Computed values

We ran r2SCAN+rVV10 on C6H5IO (P212121) and found that its number of 5p electrons per iodine atom in filled states is 4.9 and its DOS-weighted average of E − E_VBM over occupied I 5p states is -1.55 eV.